Formula  Case  Method  Remark  Result
indium cluster (n = 5) on a bare RuO2(110) substrate  energetically best mounded or standing shape  GGA-PBEsol  the slab's magnetism may be an artefact  shortest In-In distance within the cluster 2.92 Å; shortest distance to a surface O atom 2.08 Å; net Bader charge on the cluster 2.87 e; net Hirshfeld spin moment on the cluster 0.0 μB; adhesion energy against the free cluster frozen in this shape (positive if bound) 7.95 eV
In3 cluster on Rh(111)  lowest-energy structure lying parallel to the surface  GGA-PBEsol  -  shortest In-In distance within the cluster 3.13 Å; shortest distance to a surface Rh atom 2.62 Å; net Bader charge on the cluster 1.10 e; net Hirshfeld spin moment on the cluster 0.0 μB; adhesion energy against the free cluster frozen in this shape (positive if bound) 8.09 eV